At the TASK level, Al on In's site with added H near the interface of amorphous HfO2 on amorphous In3GaZn2O8 (1.5 Å into the amorphous In3GaZn2O8 from interface 1) (remark: one site in one model; shallow levels aren't counted; the passivant doesn't stay bonded at the defect; its depth differs with its charge) shows a thermodynamically stable charge state for all Fermi levels in the gap of amorphous In3GaZn2O8 of 1 e.

At the HISS level, hydrogen interstitial near the heterointerface of an amorphous Al2O3 film on amorphous In3GaZn2O8 (0.5 Å into the amorphous In3GaZn2O8 from interface 1, bonded to 1 O at charge +1, bonded to 1 In + 1 Zn at charge -1) (remark: one site in one model; shallow levels aren't counted; its depth differs with its charge) shows a thermodynamically stable charge state for all Fermi levels in the gap of amorphous In3GaZn2O8 of 1 e.